Simulation summary

- tetragonal NiAgIn4 (I422), -0.5% biaxial strain in the (001) plane: RPBE DOS near E_F (about ±0.2 eV) 0.497 states/eV per atom
- orthorhombic MgGeSb2 (Pna21): GGA-PBEsol atomic volume 31 Å^3/atom
- rhombohedral HfTaSi2 (R-3m), -1% uniaxial strain along [11-20]: LDA (VWN) DOS near E_F (about ±0.2 eV) 0.548 states/eV per atom, average Fermi velocity 4.651 10⁵ m/s
- W2SSe3 (Pmn21): GFN1-xTB (tight binding) (remark: doubtful) m_e* 0.61 m0